First-principles data

Formula	Symmetry	Method	Remark	Enthalpy of mixing ΔH_mix from the Cmm2 end members In₃GaN₂As₂ and Al₃GaN₂As₂ [meV/atom]
AlIn₂GaN₂As₂	P2, no. 3	PBE+D3(BJ)	doubtful: it includes the strain energy of another functional's geometry	2.558